At the DFT-PBE level, CuCo2O4 (Fd-3m) (-0.8% biaxial strain in the (001) plane) (remark: doubtful) shows an electronic density of states near the Fermi level (within about 0.4 eV) of 0.617 states/eV per atom and an electron spin polarization in an energy window around EF of -44.20 %.